DFT results

orthorhombic TiSi₂ (titanium disilicide) (Cmcm), Hf solute, rich limits set by the pure elements or spontaneous vacancies, ignoring other compounds
functional: PBEsol on r²SCAN geometries
remark: the same calculation in r2SCAN missed its lab check
activation energy for Ti-vacancy-mediated diffusion at equilibrium under Ti-rich conditions, referenced to the most stable site: 8.69 eV
Q (V_Ti mechanism, equilibrium, Si-rich, from the most stable site): 6.61 eV

SiO₂/4H-SiC(11̄00) interface, added C atom (bonded to 3 C at 1.48 to 1.56 Å; 1.0 Å into the 4H-SiC from the interface) at interstitial C (charge -1; spin moment 1 μB; 0.9 Å into the 4H-SiC from the interface) in a stack
functional: PBEsol ΔSCF on HSE06 geometries
remark: atoms' shifts narrowly missed their lab check; one small model of the interface; the mean of any spin-split line; includes a wider rearrangement of the stack; atoms move off their sites; includes a move of the unpaired electrons, which photoemission may not show
C 1s XPS chemical shift from the mean binding energy in the defect-free 4H-SiC interior: 0.72 eV

O-site F in amorphous In-Ga mixed oxide ([In]:[Ga] = 1:5), at an O site originally bonded to Ga at 1.84 Å, Ga at 1.90 Å, Ga at 1.98 Å, Fermi level at the conduction band minimum, against ½F2 and ½O2
functional: DFT-HSE06
remark: a learned potential made the glass; not checked against measurements; one site in one model
ΔE_f (charge +1): -0.34 eV

regular As–As bond with an extra Cl near the interface of As-terminated In₀.₅Ga₀.₅As(001) capped by Al₂O₃, 1.2 Å into the In0.5Ga0.5As from interface 1, the upper As-terminated (001) face of In0.5Ga0.5As against Al2O3
functional: DFT-HSE06
remark: one site in one model; shallow levels aren't counted; the passivant doesn't stay bonded at the defect; includes a wider rearrangement of the stack
equilibrium charge state with E_F = E_VBM of In₀.₅Ga₀.₅As: 0.00 e
stable charge state at the CBM of In₀.₅Ga₀.₅As: -1 e

diamond cubic silicon, Se-F pair (Se_Si–Fᵢ), in its lowest form at each charge
functional: DD-r²SCAN
(+/0) defect level above the top of the valence band: 0.99 eV
rate of change with pressure of E_T − E_V for the (+1/0) level: -12 meV/GPa
pressure coefficient of the depth of the (+1/0) charge transition level below the conduction band edge: -5 meV/GPa

dried a-SiO₂ with strained, exposed Si atoms and 1.4 free OH groups per nm², C atom (bonded to 3 H and C; 3.8 Å above the adsorbate-free surface's top heavy atom; one of 2 alike) of intact adsorbed SiH2(NEt2)2, coverage 0.69 per nm²
functional: PBEsol ΔSCF on r²SCAN+rVV10 geometries
remark: not checked against measurements; one small patch, and a learned potential made the glass; the surface is metastable, as it has a lower form; at best metastable, as a reacted form is lower
C 1s core-level shift (CLS) relative to C bonded to 3 H and C in gas-phase SiH2(NEt2)2: 1.01 eV

a-In–Ga–Zn–O with cation ratio In:Ga:Zn = 1:3:2, H on metal at an O vacancy holding two H (charge +2)
functional: LAK on r²SCAN geometries
remark: such values missed their lab check, which had only other elements; a learned potential made the glass; some sites include a lasting rearrangement of the glass
unsigned quadrupolar coupling C_Q of the ²H nucleus, average of 8 sites: 0.068 MHz
²H nuclear quadrupole coupling constant C_Q (absolute value, minimum over 8 sites): 0.032 MHz
largest ²H NMR quadrupolar coupling magnitude C_Q in a set of 8 sites: 0.108 MHz
1σ spread in the magnitude of C_Q(²H) across 8 sites: 0.025 MHz

Nb_Ni in NiAl(100) (Al-terminated, site depth 4.3 Å)
functional: rev-vdW-DF2
remark: this method missed its lab check on pure metals; the clean slab may be magnetic
substitution energy ΔE_sub (Nb source: solid Nb, Ni sink: bulk ferromagnetic Ni): 2.54 eV